Computed values

Calculations on a neutral S vacancy (next to 5 Cd and 1 Zn) in Cd7ZnS8 [Imm2] (32-atom cell, from the pure elements) with WC (remark: doubtful: it includes the strain energy of another functional's geometry) yield an E_form of 2.40 eV. With PET-MAD-S 1.6 (machine-learned potential), we obtain for WRuGe2 (tungsten ruthenium germanide) [Fm-3m] an aggregate compressional wave velocity VP of 4.802 km s⁻¹, a shear sound speed (polycrystalline) of 2.345 km s⁻¹ and a θD from elastic constants of 322.8 K. With BEEF-vdW, we obtain for neutral antisite Te on the Se sublattice (site 4 of 4) in ordered Mg0.4Zn0.6Se0.8Te0.2 [R3m] (40-atom simulation cell, with respect to the elemental phases) an E_form of 0.96 eV. Calculations on intermetallic TaCo6Al5 (010) [Cmmm] (film 6.1 angstroms in thickness) with HSE06 yield a calculated bandgap energy of 0.00 eV. Calculations on a Bi dopant on a W site (site 2 of 2) in monoclinic WO3 [P2_1/c] (on 1 of 8 sublattice sites) with HSE06 yield a calculated max. energy gap near EF of 2.575 eV and a calculated energy of the lowest unoccupied state relative to the highest occupied state of 0.000 eV. When undoped WO3 (P21/c) is measured, the band gap is 2.8 eV (approximate). With MACE-MPA-0 (machine-learned potential), we obtain for PbCd2STe2 (11-20) [P3m1] (film 11.7 angstroms in thickness) an E_surf of 0.16 J m-2. Calculations on the (100) surface of ScPd2Cu [I4/mmm] (4.0 Å film) with r²SCAN yield an electron work function of 3.98 eV. Calculations on a (010)-oriented surface of ZrMnP (zirconium manganese phosphide) [Pnma] (film 5.4 angstroms in thickness) with r²SCAN yield a density of electronic states g(E) within roughly 0.2 eV on either side of the Fermi level of 0.584 states/eV per atom, a near-EF spin polarization of -2.87 % and a largest atomic spin magnetic moment of 3.941 Bohr magnetons. With r2SCAN+D4, we obtain for the neutral Cd vacancy (site 5 of 5) in Mg2Cd5STe6 [Cm] (simulation box of 28 atoms) (remark: doubtful: the moment doesn't fit the electron count, so bands are partly filled on this k-mesh) a net μ_spin per cell of 1.333 Bohr magnetons and a largest atomic spin magnetic moment of 0.264 Bohr magnetons. With PET-OMat-S (machine-learned potential), we obtain for SiGeN4 [P21/c] an energy of mixing ΔE_mix (reference states: SiN2 and GeN2, both in space group Pa-3) of 24.12 meV/atom. With TASK, we obtain for an In dopant on an Al site in intermetallic Fe5Al [P4/mmm] (on 1 of 4 sublattice sites) a density of electronic states g(E) within roughly 0.4 eV on either side of the Fermi level of 0.639 states/eV per atom, a near-EF spin polarization of -57.99 %, a net μ_spin per cell of 52.17 Bohr magnetons and a largest atomic spin magnetic moment of 2.775 Bohr magnetons. With r²SCAN, we obtain for NaCl-type AlP (remark: doubtful) a density of electronic states g(E) within roughly 0.4 eV on either side of the Fermi level of 0.251 states/eV per atom. Calculations on a (110)-oriented surface of NiAlGe (nickel aluminum germanide) [F-43m] (film 5.9 angstroms in thickness) with r2SCAN+rVV10 yield an electron work function of 4.73 eV. With r²SCAN, we obtain for Mn substituting for W in WAl5 [P6322] (1 in 6) a lattice parameter a of 4.853 Å, a c-axis lattice parameter of 8.796 Å, a mean distance between the dopant and its 12 nearest neighbours of 2.736 Å and a volume change per atom of -1.059 %. Calculations on Li2HfBr6 (lithium hafnium bromide) [P-31m] with LDA (remark: doubtful: it includes the strain energy of another functional's geometry) yield an E_form of -1.79 eV/atom. With HSE06, we obtain for ordered CdSi0.25Ge0.75PAs [P1] an energy of mixing ΔE_mix (reference states: CdSiPAs and CdGePAs, both in space group Cc) of 0.914 meV/atom. With r²SCAN, we obtain for intermetallic ZrTaNb2 [P4/mmm] an E_form of 0.07 eV/atom. With r²SCAN, we obtain for a Cl dopant on a S site (site 6 of 7) in MgCd2Zn4S7 (magnesium cadmium zinc sulfide) [Cm] (on 1 of 14 sublattice sites) a lattice parameter a of 28.47 Å, a length of lattice vector b of 3.883 Å, a c-axis lattice parameter of 5.633 Å, a mean distance between the dopant and its 4 nearest neighbours of 2.667 Å and a volume change per atom of 1.387 %. With AM05, we obtain for YSc5S6 (yttrium scandium sulfide) [C2/m] (remark: doubtful: it includes the strain energy of another functional's geometry) an E_form of -2.02 eV/atom. With HSE06, we obtain for the (11-20) surface of CoSb2O6 [P-31m] (10.4 Å film) (remark: not the ground state) an ionisation energy of 7.53 eV. With r²SCAN, we obtain for neutral antisite Pb on the Yb sublattice in YbCuPbSe3 (ytterbium copper lead selenide) [Cmcm] (36-atom simulation cell, with respect to the elemental phases) an E_form of 4.06 eV. Calculations on intermetallic Ta6Mo5Co (001) [Immm] (film 20.2 angstroms in thickness) with HSE06 (remark: doubtful: it includes the strain energy of another functional's geometry) yield an E_surf of 3.18 J m-2. With HSE12s, we obtain for intermetallic VSn2 (101) [I4/mcm] (film 10.3 angstroms in thickness) an electron work function of 4.13 eV. Calculations on a neutral Al vacancy in Ag4Al3 [R3] (28-atom cell) with r²SCAN yield a mean outward displacement of first-shell atoms from the defect site of -0.029 Å and a displacement d_max of the most displaced host atom of 0.111 Å. Calculations on ordered Sn0.25Ge0.5Si0.25TeS [P2] with GGA-PBEsol yield a crystallographic density Dx of 4.384 g/cm^3, an average nearest-neighbour interatomic distance of 2.343 Å, a lattice parameter a of 5.718 Å, a length of lattice vector b of 9.889 Å, a c-axis lattice parameter of 6.235 Å and a conventional-cell β of 90.47 °. With LDA, we obtain for Sr2OSe [Cmcm] (remark: doubtful: it includes the strain energy of another functional's geometry) an E_form of -2.45 eV/atom. With r²SCAN, we obtain for P substituting for Te in Pt2Bi3Te [P-3] (1 in 6) (remark: doubtful) a density of electronic states g(E) within roughly 0.4 eV on either side of the Fermi level of 0.471 states/eV per atom. With GAM, we obtain for Fe3Co2 [P4/mmm] (remark: doubtful: it includes the strain energy of another functional's geometry) an E_form of -0.08 eV/atom. With HSE06, we obtain for a (001) slab of intermetallic NiCu3 (~13 Å thick ({10-10} of the parent hexagonal lattice), outermost Cu replaced by Ag) a density of electronic states g(E) within roughly 0.2 eV on either side of the Fermi level of 0.273 states/eV per atom. With LDA, we obtain for intermetallic Ti3Ga (111) [Pm-3m] (film 11.5 angstroms in thickness) an electron work function of 4.48 eV. Calculations on InTiO2 (indium titanium oxide) [C2/m] with HSE06 yield a cell volume per atom of 14.2 Å3/atom. Calculations on a P dopant on an O site in MoOCl3 [C2] (on 1 of 6 sublattice sites) with rVV10 (remark: doubtful: the result may have an error that comes from the set-up or the analysis) yield a largest atomic spin magnetic moment of 0.472 Bohr magnetons.